{"formula": "polar o-phase (Pca21) HfO₂ (100) film with 6 layers of metal ions and vacuum on both sides", "case": "bulk P ∥ c, 1×2 cell, adsorbate-free", "xc": "r2SCAN on r2SCAN+rVV10 geometries", "remark": "not checked against measurements", "surface energy (mean of both faces) [J/m²]": 1.7, "energy relative to the bulk monoclinic (P21/c) phase [meV per cation]": 509.0, "energy of the crystal that it was cut from relative to the bulk monoclinic (P21/c) phase [meV per cation]": 61.7, "magnitude of the difference between its faces' vacuum levels [eV]": 0.00}
{"formula": "Σ41 (443)[1-10] symmetric tilt grain boundary in CsCl-type IrAl", "xc": "r2SCAN + Landauer transport", "remark": "this method missed its lab check on pure metals' clean boundaries; may depend on the cell's size; may not be converged", "specific resistance [fΩ m²]": 8.42, "mean electron reflection probability [%]": 72.3, "Landauer conductance per area [×10¹⁵ S/m²]": 0.08587}
{"formula": "H atom transfer from adsorbed CH₃CH₂C to the Si-terminated TaSi₂(101̄2) surface, leaving CH₃CHC*", "xc": "r2SCAN+rVV10//rev-vdW-DF2", "remark": "not checked against measurements", "reaction energy (each species adsorbed separately) [eV]": 0.03}
{"formula": "N-transfer step from adsorbed NHN to the Ru(101̄1) surface, NHN* → NH* + N*", "xc": "optB88-vdW//rev-vdW-DF2", "remark": "not checked against measurements", "reaction energy (each species adsorbed separately) [eV]": -1.64}
{"formula": "InP", "case": "S_P center, defects of charge +1 at 1 × 10²⁰ cm⁻³, no scattering by free electrons or holes", "xc": "PBEsol (partly with r2SCAN force constants) + T-matrix and Boltzmann transport", "remark": "the same calculation in r2SCAN missed its lab check on dopants that give free carriers; the defect's scattering is probably a little low", "lattice thermal conductivity at 300 K (with only the defect's force-constant change) [W/(m K)]": 38.1}
{"formula": "amorphous oxide of In and Zn in the atomic ratio 2:1", "case": "O atom (bonded to 4 In; 3.44 Å from the defect) at an O vacancy (charge 0; the missing O was bonded to 3 In; nearest metals In at 1.7 Å, In at 1.8 Å, In at 2.8 Å, In at 3.3 Å and In at 3.7 Å)", "xc": "LAK on r2SCAN geometries", "remark": "such values missed their lab check; a learned potential made the glass", "quadrupole coupling C_Q of ¹⁷O [MHz]": -1.98}
{"formula": "the gas-phase addition MoO2F2 + Si2H6 → MoO(SiH3O)(SiH3)F2", "xc": "PBE0-D3(BJ)//ωB97X-D3(BJ)", "remark": "not checked against measurements", "activation enthalpy at 298 K (from separated reactants, singlet path) [kJ/mol]": 104.5}
{"formula": "SiH₂CH₂CHCH₂* ⟶ SiHCH₂CHCH₂* + H* at the Si-terminated (011) facet of PtSi (lattice constants b < a < c)", "xc": "harmonic transition-state theory on rev-vdW-DF2", "remark": "this method missed its lab check on barriers", "log10 of the forward rate constant in s⁻¹ (200 °C)": 10.0, "log10 of the forward rate constant in s⁻¹ (300 °C)": 10.5, "log10 of the forward rate constant in s⁻¹ (400 °C)": 10.9, "log10 of the backward rate constant in s⁻¹ (300 °C, per site at unit coverages)": 6.3}